Calculated properties

Q: What does PET-OMAD-S (machine-learned potential) give for the gold bismuth sulfide AuBiS2 [#156]?
A: The lowest optical phonon at the zone centre (negative if imaginary) is 15.81 cm⁻¹.

Q: What does SevenNet-0 (machine-learned potential) give for the lutetium yttrium nitride Lu2YN3 [#71]?
A: The lowest optical phonon at the zone centre (negative if imaginary) is 107.2 cm⁻¹.

Task: estimate the GGA-PBE result for BeSc2P2S [#187].
Answer: lowest optical phonon at the zone centre (negative if imaginary) 37.62 cm⁻¹

Task: estimate the GGA-PBEsol result for Cu2GaAlO4 [P-3m1] (+0.5% uniaxial strain along [11-20]).
Answer: lowest optical phonon at the zone centre (negative if imaginary) 60.82 cm⁻¹, mean electronic relative permittivity 5.775 and long-wavelength refractive index (mean over directions) 2.403

Q: What does PET-MAD-S 1.6+D3(BJ) (machine-learned potential) give for ordered In0.5Ga0.5P [#156]?
A: The lowest optical phonon at the zone centre (negative if imaginary) is 64.97 cm⁻¹.

Task: estimate the GGA-PBEsol result for akimotoite (MgSiO3).
Answer: lowest optical phonon at the zone centre (negative if imaginary) 279.4 cm⁻¹

Task: estimate the SevenNet-l3i5 (machine-learned potential) result for ordered Cd0.5Zn0.5GeO3 [#146].
Answer: lowest optical phonon at the zone centre (negative if imaginary) 83.03 cm⁻¹

Q: What does LDA give for Na2PtO2 [Immm] (+2.4% biaxial strain in the (001) plane, other dimensions held)?
A: The lowest optical phonon at the zone centre (negative if imaginary) is 134.9 cm⁻¹.

Task: estimate the MACE-MPA-0 (machine-learned potential) result for HfTa2MoC4 [R3m].
Answer: lowest optical phonon at the zone centre (negative if imaginary) 70.12 cm⁻¹

Q: What does MACE-MPA-0+D3(BJ) (machine-learned potential) give for ordered ScTa0.5Nb0.5O4 [#82]?
A: The lowest optical phonon at the zone centre (negative if imaginary) is 23.43 cm⁻¹.

Q: What does GGA-PBE give for a two-dimensional structure of molybdenum telluride MoTe2 (-0.5% biaxial strain in its plane)?
A: The lowest optical phonon at the zone centre (negative if imaginary) is 114.5 cm⁻¹.

Q: What does SevenNet-0 (machine-learned potential) give for intermetallic Fe3Co2Ni7 [#115]?
A: The lowest optical phonon at the zone centre (negative if imaginary) is 84.08 cm⁻¹.

Q: What does GGA-PBE give for theta-Al2O3?
A: The lowest optical phonon at the zone centre (negative if imaginary) is 189.4 cm⁻¹.

Task: estimate the r²SCAN result for a two-dimensional structure of NbSSe.
Answer: lowest optical phonon at the zone centre (negative if imaginary) 159.0 cm⁻¹

Task: estimate the GGA-PBEsol result for ordered Ta1.5Nb0.5O5 [#38].
Answer: lowest optical phonon at the zone centre (negative if imaginary) 51.53 cm⁻¹

Q: What does LDA give for ordered Al0.75In0.25 [#221] (+1.5% biaxial strain in the (111) plane)?
A: The lowest optical phonon at the zone centre (negative if imaginary) is 67.80 cm⁻¹.

Task: estimate the PET-OMat-S (machine-learned potential) result for ordered In0.25Ga0.75Sb0.5As0.5 [#38].
Answer: lowest optical phonon at the zone centre (negative if imaginary) 34.19 cm⁻¹

Q: What does optB88-vdW give for 1T-TaSe2 [#164] (+2% biaxial strain in the (0001) plane)?
A: The lowest optical phonon at the zone centre (negative if imaginary) is 122.0 cm⁻¹.

Q: What does GGA-PBE give for ordered Si0.375Ge0.625 [#215] (+1% biaxial strain in the (001) plane, other dimensions held)?
A: The lowest optical phonon at the zone centre (negative if imaginary) is 88.55 cm⁻¹.

Task: estimate the GGA-PBE result for In3PAs2 [#44].
Answer: lowest optical phonon at the zone centre (negative if imaginary) 52.97 cm⁻¹

Q: What does LDA give for the thallium telluride Tl2Te5 [#87]?
A: The lowest optical phonon at the zone centre (negative if imaginary) is 20.23 cm⁻¹.

Q: What does revPBE give for ordered Sc0.5In0.5N [#115]?
A: The lowest optical phonon at the zone centre (negative if imaginary) is 158.2 cm⁻¹.

Task: estimate the MACE-MPA-0 (machine-learned potential) result for the tungsten titanium molybdenum oxide W2TiMoO8 [#8] (remark: doubtful: it relaxed to a cell whose proportions differ from the given one's by over 8%).
Answer: lowest optical phonon at the zone centre (negative if imaginary) -79.11 cm⁻¹

Q: What does SevenNet-l3i5 (machine-learned potential) give for intermetallic Pt2Cu2Al [#139] (remark: doubtful: it relaxed to a cell whose proportions differ from the given one's by over 8%)?
A: The lowest optical phonon at the zone centre (negative if imaginary) is 67.33 cm⁻¹.